DFT results

| formula | symmetry | case | theory | remark | result |
|---|---|---|---|---|---|
| cesium manganese fluoride CsMnF4 | P4/n, tetragonal | neutral fluorine-site vacancy (V_F) (3-fold site), 24-atom simulation cell | r2SCAN+rVV10 | - | net spin magnetization integrated over the cell 17 μB; maximum spin magnetic moment on a single atom 4.124 μB |
| Sn3Ge13 | Cm | neutral Sn vacancy (site 3 of 3), 48-atom cell, Sn-rich | r2SCAN+SOC | doubtful: it includes the strain energy of another functional's geometry | formation energy E_f 1.61 eV |